DFT results

## amorphous In-Ga-Zn-O (In:Ga:Zn = 1:1:4), Zn atom (bonded to 4 O; 3.67 Å from the defect) at interstitial H (charge -1; as H on metal; nearest metals Zn at 1.6 Å, Ga at 2.2 Å, Ga at 2.6 Å, Ga at 3.0 Å and Zn at 3.1 Å)
r2SCAN meta-GGA results
remark: not checked against measurements; a learned potential made the glass; usually not the lowest form at this charge; includes a lasting rearrangement of the glass; without the cell's charged background, about 0.2 eV higher per unit of positive charge; with the core hole its sign may differ
initial-state chemical shift of the Zn 1s binding energy from its mean in the defect-free film: 0.35 eV
initial-state zinc 1s core-electron binding energy minus that of the same atom without the defect: -0.04 eV